MnSb$_{4}$Se$_{7}$ [C2/m], neutral copper interstitial ($\mathrm{Cu_{i}}$), cell size N$_{atoms}$ = 36 | DFT-PBEsol (remark: not the ground state; doubtful: the moment doesn't fit the electron count, so bands are partly filled on this k-mesh) | total magnetic moment per cell 14.75 μB | maximum local spin moment 4.219 μB
r-BN, neutral hydrogen interstitial ($\mathrm{H_{i}}$), cell size N$_{atoms}$ = 50 | OFR2 | total magnetic moment per cell 1 μB | maximum local spin moment 0.088 μB
TaVO5 [Pmc21], neutral Cu interstitial, 28-atom cell | DFT-r2SCAN | total magnetic moment per cell 1 μB | maximum local spin moment 0.464 μB
6H-ZnS [P6$_{3}$mc], arsenic atom occupying a zinc lattice site ($\mathrm{As_{Zn}}$) (site 2 of 3), substitution level 1/24 | DFT (LDA) | total magnetic moment per cell 0.993 μB | maximum local spin moment 0.640 μB
rhombohedral BiFeO$_{3}$ [R3c], tantalum atom occupying an iron lattice site ($\mathrm{Ta_{Fe}}$), substitution level 1/6 | BEEF-vdW (remark: doubtful: the moment doesn't fit the electron count, so bands are partly filled on this k-mesh) | total magnetic moment per cell 3.788 μB | maximum local spin moment 3.697 μB
epsilon-InSe [P-6m2], Be substituting for Se (site 2 of 2), 1 in 16 | DD-RSH-CAM (remark: doubtful) | total magnetic moment per cell 0.500 μB | maximum local spin moment 0.098 μB
KLa2TaO6 [R3], neutral Ta-on-La antisite (site 2 of 2), 30-atom cell | MS1 (remark: doubtful: the moment doesn't fit the electron count, so bands are partly filled on this k-mesh) | total magnetic moment per cell 1.869 μB | maximum local spin moment 0.795 μB
RbCaVCl$_{6}$ [P312], neutral calcium self-interstitial ($\mathrm{Ca_{i}}$), cell size N$_{atoms}$ = 27 | DFT-PBEsol | total magnetic moment per cell 8 μB | maximum local spin moment 2.127 μB
Sr$_{2}$HfPbO$_{6}$ [P2$_{1}$/c], nitrogen atom occupying an oxygen lattice site ($\mathrm{N_{O}}$) (site 2 of 3), substitution level 1/24 | r²SCAN+rVV10 | total magnetic moment per cell 1 μB | maximum local spin moment 0.742 μB
Rb$_{2}$VF$_{4}$ [I4/mmm], cesium atom occupying a rubidium lattice site ($\mathrm{Cs_{Rb}}$), substitution level 1/8 | vdW-DF2 | total magnetic moment per cell 0.000 μB | maximum local spin moment 2.673 μB
ilmenite-type CoMnO$_{3}$, neutral manganese self-interstitial ($\mathrm{Mn_{i}}$), cell size N$_{atoms}$ = 40 | DFT-r2SCAN | total magnetic moment per cell 4.999 μB | maximum local spin moment 3.478 μB
Sc2GaAl2N5 [Imm2], neutral Ga vacancy, 50-atom cell | r²SCAN+D3(BJ)-ATM | total magnetic moment per cell 3 μB | maximum local spin moment 0.640 μB
SrMgSi [Pnma], scandium atom occupying a strontium lattice site ($\mathrm{Sc_{Sr}}$), substitution level 1/16 | DFT-PBEsol (remark: doubtful) | total magnetic moment per cell 0.195 μB | maximum local spin moment 0.033 μB
Hf$_{3}$VCN$_{3}$ [Amm2], neutral vanadium vacancy defect ($\mathrm{Va_{V}}$), cell size N$_{atoms}$ = 32 | DFT-HSE06 | total magnetic moment per cell 4.621 μB | maximum local spin moment 1.865 μB
Mg3BN3 [P63/mmc], Lu substituting for Mg (4-fold site), 1 in 24 | DFT-PBEsol (remark: doubtful) | total magnetic moment per cell 0.556 μB | maximum local spin moment 0.006 μB
AlVO4 [F-43m], Pb substituting for Al, 1 in 8 | HLE16 | total magnetic moment per cell 0.999 μB | maximum local spin moment 0.203 μB
NbRhNi$_{4}$ [F$\bar{4}$3m], neutral niobium vacancy defect ($\mathrm{Vac_{Nb}}$), cell size N$_{atoms}$ = 24 | DFT-PBEsol (remark: doubtful: two programs disagree under PBEsol) | total magnetic moment per cell 0.097 μB
MoPO4 [Cmcm, no. 63], point defect Mn_Mo, site fraction 1/8 | N12 (remark: not the ground state; doubtful: the moment doesn't fit the electron count, so bands are partly filled on this k-mesh) | total magnetic moment per cell 24.78 μB | maximum local spin moment 4.463 μB
KAg$_{2}$AlF$_{6}$ [R$\bar{3}$], calcium atom occupying a potassium lattice site ($\mathrm{Ca_{K}}$), substitution level 1/4 | DFT-HSE06 (remark: doubtful) | total magnetic moment per cell 0.000 μB | maximum local spin moment 0.000 μB
WMoSe$_{4}$ [R3m], neutral selenium antisite on the molybdenum site ($\mathrm{Se_{Mo}}$), cell size N$_{atoms}$ = 24 | DFT (LDA) (remark: doubtful: the moment doesn't fit the electron count, so bands are partly filled on this k-mesh) | total magnetic moment per cell 0.596 μB | maximum local spin moment 0.175 μB
Pb$_{2}$Ti$_{3}$O$_{8}$ [P$\bar{1}$], gallium atom occupying a lead lattice site ($\mathrm{Ga_{Pb}}$), substitution level 1/4 | vdW-DF-cx | total magnetic moment per cell 0.998 μB | maximum local spin moment 0.499 μB
ScAgCr$_{2}$O$_{8}$ [I$\bar{4}$m2], neutral oxygen vacancy defect ($\mathrm{Vac_{O}}$) (3-fold site), cell size N$_{atoms}$ = 36 | DFT-PBEsol | total magnetic moment per cell 2 μB | maximum local spin moment 0.816 μB
Li$_{7}$TaO$_{6}$ [R3], germanium atom occupying a lithium lattice site ($\mathrm{Ge_{Li}}$) (site 1 of 3), substitution level 1/14 | DFT-r2SCAN | total magnetic moment per cell 1 μB
HfTiPt$_{2}$Se$_{8}$, niobium atom occupying a platinum lattice site ($\mathrm{Nb_{Pt}}$) (site 1 of 2) in a sheet, substitution level 1/4 | rMS-RPBEl | total magnetic moment per cell 1 μB | maximum local spin moment 0.408 μB
Ge [P$\bar{3}$m1], substitutional chromium ($\mathrm{Cr_{Ge}}$), substitution level 1/36 | r²SCAN+rVV10 (remark: doubtful: the moment doesn't fit the electron count, so bands are partly filled on this k-mesh) | total magnetic moment per cell 2.588 μB | maximum local spin moment 3.039 μB
Rh2O3(II)-type Al$_{2}$O$_{3}$, zirconium atom occupying an aluminum lattice site ($\mathrm{Zr_{Al}}$), substitution level 1/16 | LMBJ | total magnetic moment per cell 1 μB | maximum local spin moment 0.768 μB
HSbS$_{2}$ [P$\bar{1}$], neutral hydrogen vacancy defect ($\mathrm{Vac_{H}}$), cell size N$_{atoms}$ = 32 | r²SCAN+D3(BJ) | total magnetic moment per cell 1 μB | maximum local spin moment 0.198 μB
Mg$_{8}$SiGe$_{3}$ [Pm$\bar{3}$m], neutral germanium vacancy defect ($\mathrm{Vac_{Ge}}$), cell size N$_{atoms}$ = 24 | DFT (LDA) (remark: doubtful) | total magnetic moment per cell 0.000 μB
Ba$_{2}$FeBiO$_{6}$ [I4/mmm], neutral hydrogen interstitial ($\mathrm{H_{i}}$), cell size N$_{atoms}$ = 30 | DFT-HSE06 (remark: not the ground state) | total magnetic moment per cell 12.41 μB | maximum local spin moment 3.744 μB
InAsS$_{4}$ [I$\bar{4}$], ruthenium atom occupying an arsenic lattice site ($\mathrm{Ru_{As}}$), substitution level 1/5 | MS0 | total magnetic moment per cell 0.999 μB | maximum local spin moment 0.465 μB
Ba$_{3}$Ru$_{2}$NiO$_{9}$ [P$\bar{3}$m1], iridium atom occupying a ruthenium lattice site ($\mathrm{Ir_{Ru}}$), substitution level 1/4 | DFT-HSE06 (remark: not the ground state; doubtful) | total magnetic moment per cell 3 μB | maximum local spin moment 1.916 μB
Mg$_{3}$CdSn$_{2}$O$_{8}$ [C2/m], neutral magnesium vacancy defect ($\mathrm{Vac_{Mg}}$) (4-fold site), cell size N$_{atoms}$ = 28 | TPSS (remark: doubtful: the moment doesn't fit the electron count, so bands are partly filled on this k-mesh) | total magnetic moment per cell 1.042 μB | maximum local spin moment 0.277 μB